{"compound": "Ni atom dissolved interstitially in amorphous La2Hf2O7", "system": "q = +3, average of the lowest-energy sites of the cells", "method": "DFT-r2SCAN", "remark": "this method missed its lab check; a learned potential made the glass", "minimum interatomic distance to Ni [Å]": 1.81}